Computed values

compound & space group & system & theory & remark & result \\
\hline
reaction Cu(hfac)(cod)* → Cu(hfac)* + cod* on Al-terminated θ-CuAl2(001) precovered with 15.9 Al per nm² & - & 1.83 nm² cell, cod: 1,5-cyclooctadiene, hfac: hexafluoroacetylacetonate & RPBE//rev-vdW-DF2 & the surface itself rearranges; the saddle has no imaginary mode on a rigid slab & transition-state energy relative to the adsorbed reactant 0.62 eV \\
initially clean TiN(100) surface with O added to a coverage of 8.4 × 10¹⁴ cm⁻² & - & recoil ejection of TiO from the surface, single trajectory, E_recoil = 13.85 eV, TiO with its bridging ligands kicked collectively along the outward normal, 5 Ti–N + 1 O–Ti bonds to the surface, Ti depth 1.80 Å below the top atom, cell area 0.71 nm², 0 K & r2SCAN molecular dynamics & - & sum of the sphere-projected local magnetic moments on the TiO at 8.37 fs 0.00 Bohr magnetons; sum of the sphere-projected local magnetic moments on the TiO at 17.6 fs 0.00 Bohr magnetons; sum of the sphere-projected local magnetic moments on the TiO at 28.06 fs 0.69 Bohr magnetons; sum of the sphere-projected local magnetic moments on the TiO at 39.82 fs 0.83 Bohr magnetons; sum of the sphere-projected local magnetic moments on the TiO at 52.42 fs 0.93 Bohr magnetons; sum of the sphere-projected local magnetic moments on the TiO at 67.57 fs 0.93 Bohr magnetons \\
tetragonal HfSiO₄ & #141 & defect pair of Ti incorporated on the Hf sublattice and P incorporated on the Si sublattice, charge +1, C2v symmetry, local vibrational mode: the only one & r2SCAN & may lie within the host's longitudinal optical band & mode kinetic energy fraction on the defect P 0.28; mode kinetic energy fraction on O at 1.53 Å from the defect P atom (higher value of 2 such neighbors) 0.16; proportion of the vibrational mode's kinetic energy carried by an O neighbour 1.53 Å away from the P of the defect (lesser share of 2 such neighbours) 0.15; mode kinetic energy fraction on O at 1.55 Å from the defect P atom (higher value of 2 such neighbors) 0.07; proportion of the vibrational mode's kinetic energy carried by an O neighbour 1.55 Å away from the P of the defect (lesser share of 2 such neighbours) 0.07; vibration angle of the defect's P atom with respect to the c-axis 0 degrees \\
a-Ga₂O₃ & - & Ga atom (bonded to 4 O at 1.77 to 1.90 Å), pristine structure from quench run 8 & LAK on r2SCAN geometries & such values missed their lab check; a learned potential made the glass & NQCC C_Q for Ga-71 20.1 MHz \\
reaction Ru(C2H5)Cp(CO)2* → Ru(CH3CH)Cp(CO)2* + H* on Ru(0001) precovered with 10.1 O per nm² & - & slab cell with a surface area of 1.59 nm² & harmonic transition-state theory on r2SCAN+rVV10//rev-vdW-DF2 & the same calculation in rev-vdW-DF2 missed its lab check on clean surfaces' barriers; the barrier may be too high, as the path starts above the reactants' lowest state; may be too fast, as any rise to the separated fragments isn't counted & log10 k_fwd (s⁻¹) at 200 °C 0.2; log10 k_fwd (s⁻¹) at 300 °C 2.4; log10 k_fwd (s⁻¹) at 400 °C 3.9 \\
the product complex of the gas-phase protolysis Ru(C2H5)Cp(CO)2 + PH3 → Ru(C2H5)(PH2)(CO)2 + CpH & - & singlet & PW6B95-D3(BJ)//ωB97X-D3(BJ) & not checked against measurements & ΔH(298 K) relative to separated reactants 87.7 kJ/mol \\
near-interface N dangling bond with two N-Si back bonds in a nitrided-SiO₂/Si(001) stack & - & 1.9 Å into the amorphous SiO2 from interface 2, total charge 0, reaction: N• + H2 → N-H + H & LC-ωPBE & one path at one site in one model; not checked against measurements & E(separated products) − E(separated reactants) -0.72 eV \\
amorphous In-Ga oxide (In:Ga = 1:1) & - & In atom (bonded to 5 O at 2.11 to 2.21 Å), defect-free, quenched sample 8 & LAK on r2SCAN geometries & such values missed their lab check, which had only other elements; a learned potential made the glass & ¹¹⁵In NMR quadrupolar coupling parameter C_Q 117 MHz \\